Calculated properties

compound & symmetry & case & functional & remark & result \\
\hline
Hf3ZrSe8 & P2/m & neutral Hf vacancy (site 1 of 3), 24-atom cell & vdW-DF-C09 & - & largest local magnetic moment (spin contribution) 0.001 Bohr magnetons \\
sodium chromium disulfide (NaCrS$_2$) & P-3m1, No. 164 & (11-20) face, film thickness 5.3 Å & PBEsol & - & largest local magnetic moment (spin contribution) 2.691 Bohr magnetons \\
rokühnite (H$_4$FeO$_2$Cl$_2$) & - & (110) face, film thickness 11.5 Å & PBE & - & largest local magnetic moment (spin contribution) 3.569 Bohr magnetons \\
Mn2CoO3 & Immm & (001) surface, 4.5 Å film & PBEsol & - & largest local magnetic moment (spin contribution) 3.835 Bohr magnetons \\
NiO$_8$ICl & R3, No. 146 & - & PBE0 & - & largest local magnetic moment (spin contribution) 1.724 Bohr magnetons \\
Al13In2GeP12As4 & P1 & - & optB88-vdW & doubtful & largest local magnetic moment (spin contribution) 0.000 Bohr magnetons \\
ordered Ge$_{2.5}$Si$_{0.5}$N$_4$ & Pm, No. 6 & neutral V$_{Ge}$ (site 3 of 5), cell size N$_{atoms}$ = 28 & r2SCAN & doubtful & largest local magnetic moment (spin contribution) 0.635 Bohr magnetons \\
cobalt(II) iodide (CoI$_2$) & - & 2D sheet & PBE & - & largest local magnetic moment (spin contribution) 2.285 Bohr magnetons; density of states N(E) averaged over approximately E$_F$ ± 0.4 eV 1.065 states/eV per atom; spin polarization around the Fermi energy -40.89 % \\
LaLuF$_6$ & P2/m, No. 10 & Hf$_{La}$, 1 out of 4 & r2SCAN & doubtful & largest local magnetic moment (spin contribution) 0.355 Bohr magnetons \\
ordered Sn$_{0.25}$Si$_{0.75}$C & P-43m, No. 215 & Ga$_{Sn}$, 1 out of 8 & r2SCAN & - & largest local magnetic moment (spin contribution) 0.053 Bohr magnetons \\
BaZrO3 & I4/mcm & N substituting for O (site 2 of 2), 8.33% N & PBEsol & doubtful & largest local magnetic moment (spin contribution) 0.566 Bohr magnetons \\
chromium silicon telluride (CrSiTe$_3$) & - & 2D sheet & revPBE & - & largest local magnetic moment (spin contribution) 2.885 Bohr magnetons \\
alpha-LiSiNO & - & Cd$_{Li}$, 1 out of 8 & mBJ & - & largest local magnetic moment (spin contribution) 0.296 Bohr magnetons \\
europium hexaboride (EuB$_6$) & Pm-3m, No. 221 & - & PBEsol & - & largest local magnetic moment (spin contribution) 6.646 Bohr magnetons \\
cubic perovskite rubidium manganese fluoride & - & - & PBE & - & largest local magnetic moment (spin contribution) 4.171 Bohr magnetons \\
Na$_2$MnCl$_4$ (010) surface & Pbam, No. 55 & film thickness 6.0 Å & PBE & - & largest local magnetic moment (spin contribution) 4.339 Bohr magnetons \\